Relaxed structures from a DFT study of these cases:
- an N vacancy with added F near the interface of Si3N4 on the polar faces of GaN
- an N vacancy near the interface of Si3N4 on the polar faces of GaN

They can include metastable forms and reference structures, such as a clean host or a free molecule. Learned potentials proposed many of the starting structures, and made any amorphous part.

A periodic cell (Ga75H21N145Si50, charge +2, net moment 1 μB), relaxed in r2SCAN:
291
Lattice="11.4786 0 0 -0.4415 11.4701 0 -0.2932 -0.2245 23.9293" pbc="T T T"
H 7.249 10.279 0.013
N 10.197 1.216 0.467
N 0.055 6.572 0.612
N 9.208 4.39 0.692
N 1.717 0.409 0.832
N 7.022 1.949 0.788
N 3.876 2.696 0.834
N 0.793 3.54 0.85
N 6.158 4.968 0.785
N 3.074 5.759 0.847
N 10.567 9.607 0.789
N 4.343 11.058 0.775
N 8.329 7.339 0.92
N 5.285 8.059 0.897
N 2.188 8.831 0.856
N 7.447 10.382 0.999
Ga 8.762 2.48 1.264
Ga 9.261 10.949 1.323
Ga 3.403 0.88 1.446
Ga 0.44 1.65 1.38
Ga 5.722 3.15 1.418
Ga 4.764 6.246 1.425
Ga 1.813 7.007 1.405
Ga 10.156 7.821 1.371
Ga 0.866 10.165 1.394
Ga 6.564 0.257 1.453
Ga 2.617 4.066 1.469
Ga 10.972 4.831 1.455
Ga 7.873 5.547 1.476
Ga 3.939 9.318 1.501
Ga 7.02 8.597 1.558
N 0.378 1.728 3.345
N 8.812 2.495 3.273
N 10.12 7.833 3.323
N 9.236 10.926 3.297
N 6.55 0.187 3.4
N 3.492 0.937 3.396
N 5.671 3.25 3.371
N 2.587 3.992 3.409
N 10.982 4.812 3.363
N 7.891 5.54 3.389
N 4.823 6.306 3.388
N 1.709 7.074 3.373
N 3.923 9.355 3.416
N 0.831 10.113 3.365
N 7.017 8.601 3.46
Ga 1.702 0.438 3.99
Ga 10.109 1.227 3.989
Ga 7.028 1.988 3.961
Ga 3.916 2.722 4.025
Ga 0.823 3.494 4.009
Ga 9.223 4.256 3.993
Ga 6.114 5.021 4.019
Ga 3.038 5.792 3.999
Ga -0.039 6.587 4.027
Ga 8.364 7.326 4.022
Ga 2.135 8.853 4.026
Ga 10.547 9.637 3.977
Ga 7.471 10.417 4.002
Ga 5.241 8.074 4.055
Ga 4.357 11.149 4.052
N 7.011 1.99 5.93
N 9.219 4.274 5.94
N 10.538 9.645 5.935
N 1.697 0.456 5.962
N 10.103 1.226 5.952
N 3.904 2.742 5.976
N 0.816 3.507 5.963
N 6.116 5.035 5.961
N 3.025 5.802 5.958
N -0.063 6.578 5.973
N 8.347 7.343 5.961
N 5.228 8.095 5.989
N 2.133 8.872 5.973
N 7.461 10.414 5.954
N 4.344 11.16 5.997
Ga 6.562 0.21 6.579
Ga 3.449 0.969 6.619
Ga 0.389 1.729 6.623
Ga 8.769 2.49 6.576
Ga 5.672 3.247 6.582
Ga 2.581 4.021 6.602
Ga 10.983 4.783 6.593
Ga 7.885 5.551 6.556
Ga 4.785 6.301 6.595
Ga 1.715 7.084 6.595
Ga 10.107 7.878 6.593
Ga 7.004 8.624 6.56
Ga 3.895 9.371 6.601
Ga 0.817 10.153 6.614
Ga 9.227 10.914 6.59
N 6.54 0.206 8.543
N 8.756 2.502 8.529
N 5.652 3.256 8.536
N 7.871 5.573 8.498
N 4.776 6.304 8.547
N 1.708 7.095 8.542
N 10.1 7.913 8.548
N 6.984 8.636 8.51
N 3.88 9.366 8.547
N 3.441 0.983 8.584
N 0.395 1.733 8.604
N 2.57 4.029 8.563
N 10.983 4.789 8.552
N 0.822 10.162 8.59
N 9.224 10.923 8.551
Ga 6.983 1.999 9.149
Ga 9.19 4.303 9.116
Ga 6.114 5.034 9.14
Ga -0.066 6.603 9.123
Ga 8.322 7.362 9.087
Ga 5.218 8.097 9.118
Ga 7.451 10.415 9.126
Ga 4.311 11.15 9.145
Ga 10.088 1.242 9.178
Ga 3.888 2.769 9.215
Ga 0.832 3.52 9.243
Ga 3.004 5.807 9.195
Ga 2.123 8.867 9.215
Ga 1.707 0.45 9.289
Ga 10.551 9.692 9.254
N 9.155 4.347 11.05
N -0.096 6.641 11.049
N 8.308 7.4 11.021
N 10.066 1.267 11.123
N 6.964 1.993 11.111
N 6.113 5.025 11.096
N 5.222 8.082 11.079
N 7.445 10.419 11.093
N 4.27 11.106 11.093
N 3.875 2.792 11.19
N 2.991 5.816 11.15
N 2.126 8.84 11.184
N 1.73 0.437 11.309
N 0.817 3.542 11.252
N 10.564 9.759 11.288
Ga 6.486 0.188 11.607
Ga 10.924 4.863 11.618
Ga 6.976 8.632 11.584
Ga 8.744 2.559 11.677
Ga 7.841 5.647 11.681
Ga 4.774 6.287 11.689
Ga 10.062 7.928 11.671
Ga 3.898 9.31 11.74
Ga 3.514 0.991 11.818
Ga 5.659 3.262 11.757
Ga 1.644 7.053 11.788
Ga 9.152 11.014 11.813
Ga 0.347 1.727 11.862
Ga 2.577 4.084 11.959
Ga 0.92 10.104 12.03
H 4.048 1.164 13.429
H 0.202 1.526 13.403
N 6.256 -0.034 13.458
N 8.793 2.889 13.547
N 10.668 5.176 13.538
N 7.994 5.859 13.625
N 5.013 6.202 13.6
N 9.928 7.879 13.568
N 6.953 8.605 13.631
N 1.325 7.062 13.71
N 5.582 3.205 13.823
N 3.991 8.71 13.764
N 8.549 11.322 13.848
N 2.914 4.357 13.857
H -0.126 4.538 13.968
Si 9.009 4.553 14.041
N 1.563 9.724 14.015
H 6.548 3.448 14.069
Si -0.326 6.83 14.153
Si 8.376 7.48 14.159
Si 5.411 7.719 14.225
H 4.084 9.641 14.194
Si 6.995 10.441 14.171
Si 5.614 1.311 14.412
H 0.448 2.707 14.379
Si 4.541 4.713 14.35
H 9.328 10.906 14.407
Si 2.328 8.226 14.501
Si 8.731 1.569 14.677
N 0.52 3.378 15.153
N 7.163 1.482 15.402
Si 2.144 3.947 15.351
Si 0.974 10.473 15.364
N 1.686 0.683 15.592
N 9.081 4.266 15.695
N 10.733 10.644 15.674
N 4.814 0.571 15.833
N 10.081 1.727 15.801
N 6.726 10.269 15.85
N 3.358 2.847 15.919
N 10.893 6.768 15.857
N 8.345 7.908 15.852
N 5.57 7.714 15.951
Si 10.493 3.363 16.077
N 4.656 5.086 16.078
Si -0.018 0.801 16.23
N 2.796 7.761 16.2
Si 3.197 1.214 16.283
H 8.975 5.056 16.316
Si 6.508 0.298 16.491
Si 6.91 8.674 16.488
N 1.809 5.145 16.605
Si 4.256 6.774 16.596
Si 9.712 7.636 16.846
Si 0.238 5.671 16.926
N 1.204 9.667 16.979
Si 4.396 3.625 17.053
H 6.489 2.666 17.233
Si -0.406 10.202 17.31
N 10.892 4.159 17.512
N 5.605 2.587 17.737
Si 1.789 8.222 17.682
H 6.836 6.209 17.87
N 10.206 8.938 17.938
N -0.082 0.358 17.98
N 2.803 1.209 17.953
N 9.435 6.467 18.052
N 7.133 8.953 18.138
N 7.071 0.396 18.151
Si 2.52 5.374 18.23
N 0.66 6.833 18.166
H 2.373 0.356 18.277
N 3.311 3.905 18.336
N 3.84 6.527 18.261
Si 7.979 6.055 18.798
Si 7.487 10.531 18.856
Si 2.619 2.533 19.008
Si 9.935 3.894 18.952
Si 5.924 1.404 19.104
N 9.641 2.216 19.174
Si 10.72 6.583 19.238
N 8.272 4.45 19.281
Si 10.46 0.728 19.431
H 8.653 2.109 19.376
N 2.081 8.571 19.473
N 9.089 10.72 19.509
Si 6.714 8.303 19.692
Si 10.18 9.304 19.677
N 5.061 -0.005 19.878
N 1.162 2.84 19.94
N 10.857 5.009 19.911
Si 4.547 6.497 19.871
N 2.053 5.552 19.953
N 5.096 8.108 20.13
N 3.77 2.304 20.231
N 5.453 4.997 20.191
N 7.631 6.978 20.223
N 10.121 7.737 20.33
N 6.772 9.932 20.299
N 6.373 2.557 20.358
N 2.218 0.263 20.512
Si 7.102 4.102 20.461
Si 1.786 10.002 20.544
Si 0.854 4.454 20.564
Si 2.078 7.172 20.585
N 0.051 9.872 20.611
Si 4.853 3.439 20.749
Si 3.846 0.712 20.815
Si 4.926 9.854 20.756
Si 1.16 1.496 21.11
H -0.297 10.707 21.107
N 11.032 0.862 21.205
Si 8.855 7.398 21.462
N 3.26 9.861 21.601
H 0.471 8.251 21.776
N 0.922 7.337 21.897
Si 7.377 10.163 21.919
N 8.4 0.346 22.167
N 7.395 4.345 22.179
N 8.361 8.816 22.239
N 0.716 4.755 22.275
N 4.535 3.668 22.419
N 9.612 6.026 22.376
N 5.628 10.165 22.384
N 4.151 0.913 22.485
Si 9.851 1.243 22.544
N 1.722 2.267 22.548
N 10.143 3.009 22.525
H 7.606 0.855 22.574
H 5.523 6.13 22.6
Si -0.121 6.181 22.764
Si 9.004 4.387 22.854
Si 3.476 2.387 23.043
Si 5.813 4.727 22.979
Si 4.135 10.804 22.964
Si 0.406 3.295 23.067
H 10.193 9.371 23.697
H 7.99 7.23 23.836
H 5.025 7.882 23.807
H 1.939 8.578 23.765

A periodic cell (Ga75H21N145Si50, charge +2, net moment 1 μB), relaxed in r2SCAN:
291
Lattice="11.4786 0 0 -0.4415 11.4701 0 -0.2932 -0.2245 23.9293" pbc="T T T"
H 7.229 10.299 0.031
N 10.179 1.223 0.457
N 0.041 6.601 0.564
N 9.196 4.393 0.691
N 1.701 0.424 0.83
N 7.008 1.955 0.79
N 3.862 2.705 0.833
N 0.781 3.552 0.835
N 6.142 4.974 0.77
N 3.067 5.769 0.849
N 2.176 8.846 0.84
N 10.553 9.624 0.788
N 4.316 11.082 0.789
N 8.317 7.347 0.924
N 5.275 8.071 0.898
N 7.43 10.396 1.015
Ga 8.748 2.489 1.267
Ga 9.246 10.96 1.326
Ga 0.423 1.667 1.372
Ga 5.71 3.161 1.418
Ga 10.964 4.85 1.437
Ga 4.757 6.257 1.422
Ga 1.799 7.019 1.381
Ga 10.143 7.833 1.363
Ga 0.854 10.178 1.391
Ga 6.545 0.269 1.464
Ga 3.382 0.895 1.461
Ga 2.602 4.079 1.466
Ga 7.858 5.555 1.467
Ga 3.926 9.328 1.502
Ga 7.009 8.605 1.565
N 0.367 1.74 3.341
N 8.804 2.505 3.274
N 10.976 4.827 3.349
N 10.114 7.843 3.318
N 9.229 10.936 3.301
N 6.541 0.197 3.409
N 3.48 0.949 3.406
N 5.663 3.261 3.372
N 2.579 4.003 3.406
N 7.883 5.55 3.383
N 4.819 6.316 3.387
N 1.7 7.086 3.358
N 3.915 9.363 3.417
N 0.823 10.123 3.363
N 7.01 8.61 3.467
Ga 1.689 0.449 3.992
Ga 10.101 1.237 3.991
Ga 7.02 1.998 3.965
Ga 3.908 2.736 4.028
Ga 0.813 3.508 4.004
Ga 9.217 4.269 3.989
Ga 6.109 5.033 4.022
Ga 3.03 5.806 3.991
Ga -0.045 6.599 4.024
Ga 8.358 7.334 4.022
Ga 2.127 8.861 4.025
Ga 10.54 9.646 3.978
Ga 7.464 10.425 4.008
Ga 5.235 8.083 4.059
Ga 4.348 11.157 4.056
N 7.01 1.998 5.932
N 9.217 4.285 5.939
N 10.534 9.651 5.939
N 1.689 0.464 5.963
N 10.099 1.234 5.954
N 3.903 2.752 5.979
N 0.811 3.519 5.96
N 6.117 5.045 5.965
N 3.023 5.814 5.955
N -0.065 6.588 5.972
N 8.346 7.351 5.964
N 5.228 8.103 5.993
N 2.13 8.88 5.974
N 7.459 10.419 5.961
N 4.342 11.165 6.001
Ga 6.561 0.218 6.581
Ga 3.446 0.975 6.612
Ga 0.384 1.74 6.623
Ga 8.768 2.503 6.579
Ga 5.674 3.257 6.584
Ga 2.577 4.034 6.599
Ga 10.98 4.796 6.597
Ga 7.886 5.561 6.567
Ga 4.784 6.31 6.599
Ga 1.711 7.093 6.598
Ga 10.105 7.884 6.602
Ga 7.004 8.629 6.57
Ga 3.894 9.375 6.607
Ga 0.813 10.159 6.618
Ga 9.225 10.922 6.597
N 6.545 0.211 8.545
N 8.76 2.515 8.533
N 5.663 3.262 8.538
N 7.877 5.583 8.511
N 1.709 7.103 8.548
N 6.99 8.637 8.523
N 3.442 0.983 8.574
N 0.393 1.743 8.604
N 2.572 4.039 8.563
N 10.985 4.803 8.558
N 4.782 6.311 8.552
N 10.103 7.918 8.561
N 3.884 9.366 8.554
N 0.819 10.165 8.598
N 9.226 10.931 8.559
Ga 9.196 4.313 9.132
Ga -0.061 6.613 9.144
Ga 8.33 7.37 9.117
Ga 5.226 8.1 9.136
Ga 7.454 10.417 9.135
Ga 4.316 11.154 9.139
Ga 10.086 1.251 9.185
Ga 6.991 2.001 9.155
Ga 3.894 2.77 9.193
Ga 0.83 3.531 9.241
Ga 6.12 5.041 9.15
Ga 3.01 5.819 9.198
Ga 2.125 8.872 9.223
Ga 1.706 0.458 9.279
Ga 10.547 9.696 9.269
N 10.064 1.282 11.13
N 6.981 1.985 11.118
N 9.171 4.359 11.07
N 6.124 5.026 11.108
N -0.079 6.651 11.075
N 8.326 7.407 11.058
N 5.235 8.083 11.104
N 7.452 10.418 11.099
N 4.278 11.109 11.085
N 3.89 2.78 11.155
N 3.006 5.829 11.152
N 2.13 8.847 11.197
N 1.728 0.445 11.295
N 0.82 3.55 11.251
N 10.555 9.762 11.309
Ga 6.495 0.178 11.618
Ga 6.99 8.639 11.626
Ga 8.749 2.576 11.703
Ga 5.667 3.25 11.743
Ga 10.937 4.878 11.651
Ga 7.85 5.65 11.707
Ga 4.789 6.286 11.719
Ga 10.083 7.929 11.727
Ga 3.907 9.318 11.74
Ga 3.516 0.99 11.79
Ga 1.663 7.058 11.816
Ga 9.146 11.032 11.831
Ga 0.349 1.734 11.853
Ga 2.602 4.074 11.906
Ga 0.91 10.118 12.019
H 4.04 1.138 13.408
H 0.192 1.507 13.39
N 6.231 -0.097 13.462
N 8.781 2.931 13.58
N 10.696 5.197 13.584
N 5.028 6.184 13.639
N 9.974 7.865 13.642
N 8.009 5.872 13.65
N 6.97 8.606 13.671
N 8.973 -0.102 13.845
N 5.594 3.16 13.774
N 2.977 4.292 13.778
N 1.371 7.077 13.754
N 3.975 8.725 13.793
H 6.566 3.362 14.031
H -0.112 4.528 13.995
N 1.482 9.757 14
Si 9.028 4.582 14.087
Si -0.267 6.826 14.241
Si 8.394 7.488 14.186
H 4.118 9.665 14.195
Si 7.005 10.46 14.225
Si 4.592 4.652 14.325
Si 5.389 7.706 14.268
Si 5.564 1.23 14.397
H 0.4 2.643 14.375
H 9.307 10.96 14.423
Si 2.312 8.309 14.501
Si 8.692 1.605 14.697
N 0.524 3.35 15.111
Si 2.162 3.859 15.209
Si 0.799 10.465 15.328
N 7.115 1.484 15.383
N 1.545 0.654 15.57
N 10.564 10.66 15.668
N 4.744 0.462 15.799
N 10.037 1.795 15.832
N 3.313 2.673 15.795
N 9.15 4.337 15.751
N 8.388 7.884 15.886
N 6.8 10.338 15.917
N -0.421 6.792 15.995
N 5.584 7.839 15.964
Si 10.547 3.414 16.106
N 4.739 4.763 16.067
Si -0.118 0.811 16.242
Si 3.09 1.08 16.229
N 2.724 8.011 16.26
H 9.062 5.135 16.365
N 1.965 5.206 16.35
Si 6.98 8.723 16.501
Si 6.471 0.396 16.586
Si 4.508 3.243 16.894
Si 9.748 7.595 16.887
Si 0.482 5.668 17.047
N 1.036 9.75 16.955
Si 4.269 7.985 17.067
Si 3.466 5.317 17.176
Si -0.567 10.226 17.303
N 11.069 4.171 17.542
N 5.706 2.205 17.625
H 6.593 2.716 17.579
Si 1.672 8.399 17.7
H 6.881 6.057 17.841
N 2.743 1.247 17.906
N -0.186 0.354 17.985
N 10.149 8.927 17.979
N 9.455 6.423 18.08
N 4.028 6.609 18.116
N 7.105 0.282 18.238
N 3.512 3.916 18.15
N 7.078 8.836 18.186
H 2.37 0.431 18.371
N 0.747 6.902 18.392
Si 7.987 6.004 18.815
Si 2.719 2.639 18.912
Si 7.438 10.393 18.929
Si 10.12 3.917 19.021
Si 5.955 1.237 19.193
N 9.702 2.253 19.17
Si 10.67 6.597 19.295
Si 10.4 0.712 19.446
H 8.706 2.225 19.358
N 8.421 4.453 19.382
N 2.066 8.742 19.425
N 9.028 10.692 19.58
Si 6.539 8.147 19.727
Si 10.123 9.313 19.716
Si 4.322 6.247 19.819
N 5.03 -0.113 19.923
N 1.347 2.98 19.946
N -0.371 5.071 19.925
N 3.88 2.254 20.101
N 5.464 4.892 20.146
N 7.555 6.891 20.241
Si 1.699 7.24 20.216
N 4.923 7.914 20.245
N 6.454 2.496 20.322
N 2.607 5.804 20.334
N 9.995 7.753 20.334
N 6.68 9.769 20.345
N 2.188 0.299 20.491
Si 7.15 4.069 20.46
Si 1.188 4.601 20.613
Si 1.738 10.053 20.6
Si 4.929 3.354 20.743
N 0.001 9.883 20.654
Si 3.827 0.698 20.793
Si 4.824 9.72 20.825
Si 1.171 1.571 21.064
H -0.347 10.729 21.136
N 11.036 0.911 21.167
Si 8.761 7.354 21.476
H 0.236 8.243 21.636
N 0.754 7.362 21.697
N 3.175 9.863 21.664
Si 7.308 10.087 21.946
N 8.389 0.281 22.168
N 7.379 4.305 22.186
N 0.774 4.791 22.3
N 9.585 5.987 22.342
N 8.278 8.742 22.304
N 4.547 3.618 22.395
N 5.56 10.116 22.422
N 4.125 0.918 22.462
Si 9.836 1.238 22.535
N 1.717 2.287 22.532
N 10.139 3.015 22.516
H 7.607 0.798 22.594
H 5.497 6.102 22.556
Si -0.151 6.188 22.705
Si 8.988 4.369 22.854
Si 3.464 2.385 23.046
Si 0.404 3.32 23.048
Si 5.798 4.712 22.961
Si 4.085 10.811 22.98
H 1.941 8.615 23.748
H 10.184 9.385 23.697
H 7.968 7.273 23.843
H 5.019 7.901 23.808

A periodic cell (Ga75H21N145Si50, charge +1), relaxed in r2SCAN:
291
Lattice="11.4786 0 0 -0.4415 11.4701 0 -0.2932 -0.2245 23.9293" pbc="T T T"
H 7.22 10.303 0.039
N 10.169 1.217 0.458
N 0.037 6.604 0.549
N 9.185 4.387 0.693
N 1.694 0.422 0.841
N 7 1.954 0.799
N 3.849 2.7 0.837
N 0.771 3.548 0.836
N 6.134 4.97 0.765
N 2.171 8.846 0.836
N 10.546 9.622 0.787
N 4.309 11.084 0.801
N 3.062 5.767 0.861
N 8.309 7.345 0.93
N 5.269 8.07 0.9
N 7.421 10.396 1.024
Ga 8.744 2.488 1.262
Ga 10.14 7.826 1.349
Ga 9.24 10.959 1.323
Ga 0.411 1.666 1.369
Ga 5.699 3.161 1.412
Ga 10.957 4.856 1.423
Ga 4.754 6.254 1.416
Ga 1.788 7.017 1.367
Ga 0.847 10.173 1.389
Ga 6.536 0.269 1.467
Ga 3.375 0.894 1.465
Ga 2.591 4.076 1.462
Ga 7.85 5.551 1.461
Ga 3.92 9.326 1.501
Ga 7.004 8.604 1.565
N 0.361 1.74 3.342
N 8.799 2.504 3.275
N 10.971 4.828 3.342
N 10.11 7.843 3.313
N 9.225 10.936 3.302
N 6.537 0.198 3.414
N 3.476 0.949 3.411
N 5.657 3.261 3.371
N 2.573 4.002 3.407
N 7.878 5.548 3.381
N 4.817 6.317 3.386
N 1.695 7.087 3.353
N 3.911 9.363 3.418
N 0.819 10.122 3.364
N 7.006 8.611 3.469
Ga 1.684 0.45 3.99
Ga 10.096 1.237 3.991
Ga 7.016 2 3.963
Ga 3.904 2.737 4.029
Ga 0.807 3.509 4
Ga 9.214 4.269 3.984
Ga 6.105 5.032 4.021
Ga 3.026 5.807 3.983
Ga -0.049 6.599 4.018
Ga 8.356 7.333 4.017
Ga 2.123 8.86 4.022
Ga 10.535 9.644 3.974
Ga 7.462 10.426 4.008
Ga 5.232 8.082 4.058
Ga 4.344 11.157 4.057
N 7.009 2.001 5.934
N 9.215 4.287 5.936
N 10.533 9.653 5.936
N 1.688 0.466 5.963
N 10.097 1.236 5.955
N 3.902 2.755 5.981
N 0.809 3.521 5.958
N 6.117 5.046 5.965
N 3.023 5.816 5.95
N -0.067 6.589 5.968
N 8.345 7.351 5.96
N 5.228 8.104 5.993
N 2.13 8.882 5.973
N 7.459 10.422 5.961
N 4.341 11.168 6.002
Ga 6.561 0.22 6.583
Ga 3.445 0.977 6.614
Ga 0.383 1.743 6.624
Ga 8.767 2.506 6.58
Ga 5.673 3.259 6.588
Ga 2.575 4.037 6.598
Ga 10.978 4.796 6.595
Ga 7.886 5.564 6.568
Ga 4.784 6.311 6.598
Ga 1.711 7.093 6.595
Ga 10.103 7.886 6.6
Ga 7.006 8.631 6.57
Ga 3.894 9.377 6.606
Ga 0.811 10.161 6.617
Ga 9.225 10.924 6.598
N 6.55 0.215 8.546
N 8.762 2.52 8.534
N 5.665 3.267 8.542
N 7.879 5.587 8.513
N 4.786 6.313 8.549
N 1.71 7.103 8.542
N 6.997 8.641 8.521
N 3.445 0.988 8.574
N 0.395 1.749 8.604
N 2.573 4.043 8.561
N 10.984 4.804 8.553
N 10.103 7.922 8.556
N 3.89 9.369 8.551
N 0.82 10.169 8.593
N 9.229 10.934 8.559
Ga 9.197 4.317 9.14
Ga -0.063 6.614 9.137
Ga 8.334 7.374 9.125
Ga 5.233 8.102 9.134
Ga 7.458 10.421 9.14
Ga 4.32 11.159 9.143
Ga 10.089 1.256 9.188
Ga 6.994 2.006 9.16
Ga 3.894 2.776 9.2
Ga 0.832 3.537 9.246
Ga 6.124 5.047 9.159
Ga 3.015 5.822 9.199
Ga 2.129 8.875 9.216
Ga 1.709 0.462 9.281
Ga 10.55 9.697 9.274
N 10.068 1.286 11.13
N 6.986 1.993 11.121
N 9.173 4.364 11.076
N 6.13 5.034 11.116
N -0.085 6.651 11.06
N 8.334 7.412 11.065
N 5.252 8.085 11.093
N 7.461 10.425 11.103
N 4.288 11.115 11.085
N 3.891 2.79 11.16
N 3.014 5.836 11.15
N 2.138 8.852 11.176
N 1.733 0.453 11.288
N 0.826 3.561 11.253
N 10.563 9.764 11.308
Ga 6.502 0.185 11.625
Ga 7 8.645 11.639
Ga 8.755 2.582 11.714
Ga 5.67 3.257 11.749
Ga 10.939 4.885 11.664
Ga 7.857 5.659 11.728
Ga 4.795 6.298 11.729
Ga 10.092 7.929 11.744
Ga 3.917 9.318 11.73
Ga 3.521 0.995 11.801
Ga 1.654 7.064 11.793
Ga 9.157 11.036 11.837
Ga 0.355 1.743 11.856
Ga 2.606 4.087 11.923
Ga 0.925 10.122 12.017
H 4.032 1.139 13.401
H 0.186 1.525 13.388
N 6.26 -0.069 13.471
N 8.797 2.934 13.589
N 10.701 5.2 13.591
N 8.021 5.882 13.672
N 5.046 6.205 13.651
N 1.351 7.092 13.705
N 9.988 7.867 13.653
N 6.989 8.624 13.682
N 4.002 8.744 13.727
N 5.601 3.17 13.776
N 2.979 4.329 13.794
N 9.001 -0.101 13.862
H 6.574 3.377 14.031
H -0.112 4.529 14.011
N 1.522 9.784 13.955
Si 9.042 4.588 14.106
Si 8.415 7.502 14.216
H 4.114 9.677 14.151
Si 7.022 10.479 14.247
Si 4.6 4.672 14.339
Si -0.256 6.826 14.269
Si 5.401 7.737 14.27
Si 5.591 1.253 14.411
H 0.427 2.653 14.41
Si 2.326 8.298 14.446
H 9.331 10.95 14.428
Si 8.717 1.616 14.717
N 0.529 3.39 15.116
Si 2.16 3.904 15.236
Si 0.887 10.543 15.282
N 7.136 1.506 15.398
N 1.533 0.75 15.5
N 10.669 10.604 15.713
N 4.743 0.497 15.793
N 3.323 2.708 15.792
N 9.162 4.327 15.765
N 10.062 1.786 15.852
N 8.428 7.918 15.909
N 6.821 10.371 15.939
N -0.405 6.779 16.021
N 5.609 7.897 15.967
Si 10.572 3.422 16.135
N 4.761 4.77 16.077
N 2.77 8.003 16.094
Si 3.074 1.121 16.211
Si -0.113 0.777 16.271
H 9.078 5.122 16.386
N 1.966 5.221 16.404
Si 7.016 8.749 16.513
Si 6.477 0.441 16.617
Si 4.522 3.245 16.896
Si 9.799 7.599 16.923
N 1.301 9.97 16.934
Si 4.255 7.969 17.014
Si 0.498 5.713 17.149
Si 3.48 5.317 17.197
Si -0.352 10.192 17.341
N 5.717 2.176 17.624
H 6.58 2.73 17.649
N 11.054 4.165 17.581
Si 2.434 8.985 17.659
H 6.806 6.07 17.831
N 2.727 1.267 17.89
N -0.133 0.322 18.012
N 10.321 8.905 17.988
N 9.394 6.423 18.088
N 4.083 6.604 18.101
N 3.542 3.907 18.161
N 7.066 8.834 18.198
N 7.111 0.283 18.273
H 2.324 0.46 18.343
N 0.617 6.703 18.589
Si 7.921 5.983 18.789
H 8.675 2.083 18.884
Si 2.711 2.646 18.912
Si 10.054 3.852 19.029
Si 7.44 10.377 18.953
N 9.65 2.181 19.145
Si 5.938 1.211 19.227
N 8.335 4.402 19.31
Si 10.395 0.67 19.444
Si 10.572 6.473 19.369
N 2.038 8.785 19.417
N 9.038 10.644 19.57
Si 6.516 8.132 19.737
Si 10.149 9.265 19.707
Si 4.274 6.244 19.825
N 5.006 -0.137 19.936
N 1.333 2.97 19.938
Si 1.589 7.203 19.997
N 3.848 2.233 20.112
N 10.932 4.929 20.056
N 5.43 4.879 20.163
N 7.505 6.852 20.244
N 6.408 2.476 20.344
N 2.571 5.802 20.278
N 9.922 7.724 20.335
N 4.897 7.917 20.253
Si 7.116 4.042 20.448
N 6.667 9.754 20.358
N 2.163 0.271 20.498
Si 1.13 4.591 20.601
Si 1.71 10.018 20.643
N -0.027 9.852 20.712
Si 3.797 0.675 20.801
Si 4.892 3.344 20.75
Si 4.797 9.694 20.844
Si 1.157 1.56 21.053
N 11.017 0.914 21.157
H -0.388 10.687 21.192
Si 8.711 7.336 21.484
N 0.714 7.314 21.6
H 0.191 8.192 21.569
N 3.158 9.859 21.702
Si 7.285 10.067 21.958
N 8.38 0.26 22.174
N 7.365 4.286 22.178
N 0.774 4.782 22.309
N 8.222 8.708 22.338
N 4.522 3.613 22.406
N 9.553 5.985 22.366
N 5.544 10.111 22.437
N 4.107 0.912 22.47
Si 9.822 1.235 22.521
N 1.696 2.271 22.533
N 10.123 3.004 22.531
H 7.594 0.785 22.58
H 5.488 6.098 22.557
Si -0.158 6.19 22.664
Si 8.973 4.364 22.848
Si 5.785 4.705 22.948
Si 3.442 2.378 23.046
Si 0.39 3.314 23.045
Si 4.069 10.808 22.989
H 1.938 8.618 23.744
H 10.185 9.383 23.695
H 7.96 7.283 23.849
H 5.015 7.904 23.81
